formula & space group & case & functional & remark & work function φ [eV] \\
\hline
CrAl & Imma & (110) surface, 11.0 Å film & DFT-PBEsol & doubtful & 4.25 \\
BiSbSeTe$_2$ & - & Br$_{Te}$ center (next to 3 Bi) in a sheet, 12.5% Br-doped & DFT (LDA) & doubtful & 4.11 \\
(001) Ag$_3$In surface & No. 59 & film 5.1 angstroms in thickness & DFT (r2SCAN) & - & 4.34 \\
(100) FePtRh$_2$ surface & No. 119 & film 5.7 angstroms in thickness & DFT-PBEsol & - & 5.05 \\
(10$\bar{1}$1) hexagonal Fe$_3$Ge surface & - & film 9.0 angstroms in thickness & DFT (r2SCAN) & doubtful & 4.06 \\
(10$\bar{1}$0) B$_6$Sc$_2$Ti surface & No. 191 & film 13.9 angstroms in thickness & TM & - & 3.56 \\
(001) PSr$_2$ surface & No. 227 & film 9.3 angstroms in thickness & hybrid DFT (HSE06) & - & 2.63 \\
C$_4$NbZr$_4$ & - & (001) thin film, thickness: approx. 9 Å, indexing: ordered cell & optB88-vdW & - & 3.88 \\
(10$\bar{1}$1) Fe$_6$Si$_6$Y surface & No. 191 & film 3.7 angstroms in thickness & DFT-PBEsol & - & 4.74 \\
(10$\bar{1}$0) InSbTe$_2$ surface & No. 166 & film 3.8 angstroms in thickness & DFT (r2SCAN) & - & 4.81 \\
(0001) AsFe$_3$ surface & No. 194 & film 10.5 angstroms in thickness & DFT-PBEsol & - & 4.66 \\
MoP & - & (110) film, about 8 Å thick & HSE12 & - & 4.44 \\